formula  system  functional  remark  core-level C 1s binding energy (from the vacuum level of the adsorbate-free surface, calibrated to one measured line) [eV]
α-cristobalite SiO₂(101) surface with 4.9 single silanol groups per nm²  C atom (in C12H34N4Zr; bonded to 3 H and C; C-C 1.52 Å) of reacted Zr(NEtMe)4 (turned into C12H34N4Zr (with H2 from the slab, on O)), areal coverage of 0.61 per square nanometer  r2SCAN ΔSCF on r2SCAN+rVV10 geometries  its lab check passed, but had no case like this; other products may be lower  290.63